First-principles data

At the r2SCAN level, LiTm3In4 (space group P4/mmm, no. 123) (remark: 4f moments left out; the magnetic order is undecided) shows a magnetic moment of 0.04 μ_B/atom.